magnesium oxide (MgO), Cd$_{Mg}$ defect, charge +1, spin 1/2, about D2h symmetry, nucleus: Mg with 6 O at 2.06 to 2.15 Å, 2.15 Å from the atom with the most spin, mean of 4 alike by DD-PBE0 on HSE06 geometries (remark: the isotropic part lacks core polarization) → isotropic ²⁵Mg hyperfine coupling a 1.17 MHz, axial ²⁵Mg hyperfine coupling b (A∥ = a + 2b) 0.06 MHz
HfZrO4 (Pc), F on O's site next to Mg on Hf's site, polar orthorhombic phase, Hf and Zr in alternate (001) planes, charge 0, spin 1/2, on the O site with 1 Hf and 2 Zr at a mean 2.11 Å, about C1 symmetry, nucleus: Mg with 6 O at 2.09 to 2.34 Å and 1 F at 2.28 Å, part of the defect, 2.1 Å from the atom with the most spin by PBEsol on HSE06 geometries (remark: this charge is never the stable one; the isotropic part lacks core polarization) → isotropic ²⁵Mg hyperfine coupling a 2.78 MHz, axial ²⁵Mg hyperfine coupling b (A∥ = a + 2b) -0.16 MHz
theta-alumina, Mg$_{Al}$–V$_{Al}$ pair, charge -1, spin 3/2, on the Al site with 4 O at a mean 1.77 Å and the Al site with 6 O at a mean 1.93 Å, about Cs symmetry, nucleus: Mg with 6 O at 1.99 to 2.15 Å, part of the defect, 3.56 Å from the atom with the most spin by r²SCAN on HSE06 geometries (remark: the ground state is unsure; the isotropic part lacks core polarization) → isotropic ²⁵Mg hyperfine coupling a 0.29 MHz, axial ²⁵Mg hyperfine coupling b (A∥ = a + 2b) -0.06 MHz
4H-silicon carbide (P6$_{3}$mc, No. 186), Mg$_{Si}$–Mg$_{Si}$ pair, 4H polytype, charge 0, spin 2, on the hexagonal site of Si and the quasi-cubic site of Si, about C1 symmetry, nucleus: Mg with 4 C at 2.06 to 2.13 Å, part of the defect, 2.06 Å from the atom with the most spin by r²SCAN on HSE06 geometries (remark: a state with opposed spins is lower; the ground state is unsure; the isotropic part lacks core polarization) → isotropic ²⁵Mg hyperfine coupling a 3.13 MHz, axial ²⁵Mg hyperfine coupling b (A∥ = a + 2b) 0.59 MHz
beta-Si3N4 (P63/m), C on N's site next to Mg on Si's site, charge 0, spin 1/2, on the N site with 3 Si at a mean 1.73 Å, about C1 symmetry, nucleus: Mg with 3 N at 1.90 to 1.92 Å and 1 C at 2.27 Å, part of the defect, 2.27 Å from the atom with the most spin by r²SCAN on HSE06 geometries (remark: the isotropic part lacks core polarization) → isotropic ²⁵Mg hyperfine coupling a -4.60 MHz, axial ²⁵Mg hyperfine coupling b (A∥ = a + 2b) -2.26 MHz
bixbyite indium oxide, Ge$_{In}$–Mg$_{In}$ pair, charge +1, spin 1/2, on the In site with 6 O at a mean 2.18 Å and the In site with 6 O at a mean 2.19 Å, about C1 symmetry, nucleus: Mg with 6 O at 2.09 to 2.28 Å, part of the defect, 2.12 Å from the atom with the most spin by DD-PBE0 on HSE06 geometries (remark: a lower, rearranged state exists; the isotropic part lacks core polarization) → isotropic ²⁵Mg hyperfine coupling a 3.73 MHz, axial ²⁵Mg hyperfine coupling b (A∥ = a + 2b) -0.23 MHz